First-principles data

LiCrSiO4 (space group Pnma) by r2SCAN+U -> shear modulus 96 GPa, Young's modulus 236 GPa
TiBeGe (space group P63/mmc) by r²SCAN -> shear modulus 98 GPa, Young's modulus 235 GPa
Hf3SiS8 (space group C2/m) by r2SCAN+rVV10 -> shear modulus 20 GPa, Young's modulus 50 GPa
Sc10Zr5Ru10Ag9Ga (space group I4) by GGA-PBEsol -> shear modulus 61 GPa, Young's modulus 161 GPa